DFT results

Calculations on Al$_2$CTe (#122) with hybrid DFT (HSE06) yield a calculated least direct gap of 1.38 eV.